First-principles data

ordered GeS0.5Te0.5 in Cm, no. 8 (biaxially strained by -3% in the (100) plane) was studied in MACE-MPA-0 (machine-learned potential), where its mean atomic volume equals 24.6 Å^3/atom.

Within PBE+D3, Ga4SeS3 in P3m1 is found to have a direction-averaged hole mass mh (harmonic mean) of 0.349 m₀.

Within GGA-PBE, AlB3Ga2N6 in P3m1, no. 156 is found to have an electronic density of states near the Fermi level (within about 0.4 eV) of 0.258 states/eV per atom.

AsCdFSr in P4/nmm, no. 129 was studied in GGA-PBEsol, where its calculated minimum direct band gap equals 0.911 eV.

Cd2S3SeZn2 in P3m1, no. 156 was studied in rev-vdW-DF2, where its direction-averaged hole mass mh (harmonic mean) equals 0.297 m₀.

GaB3N2As2 in P3m1 was studied in PET-OMAD-S (machine-learned potential), where its elastic stiffness constant C44 equals 105.5 GPa.

As2PbSi in R3m, no. 160 was studied in PBE+D3(BJ), where its electronic density of states near the Fermi level (within about 0.2 eV) equals 0.153 states/eV per atom and its average Fermi velocity equals 3.732 10⁵ m/s.

CoMnTe4Zr12 in P-62m, no. 189 was studied in AM05 (remark: doubtful: it includes the strain energy of another functional's geometry), where its formation energy per atom equals -0.60 eV per atom.

Within SevenNet-l3i5 (machine-learned potential), Al2GaIn2P5 in R3m, no. 160 (remark: without LO-TO splitting) is found to have a top zone-centre optical mode of 417 cm⁻¹.

Be2HgSeTe2 in Imm2, no. 44 was studied in GGA-PBEsol, where its mean atomic volume equals 24.0 Å^3/atom.

AlC4SiTi6 in P-6m2, no. 187 (biaxially strained by +2% in the (0001) plane) was studied in PET-OMAD-S (machine-learned potential), where its mean atomic volume equals 12.4 Å^3/atom.

Within GGA-PBEsol, Co6MoTi in P4/mmm, no. 123 is found to have a mean atomic volume of 11.1 Å^3/atom.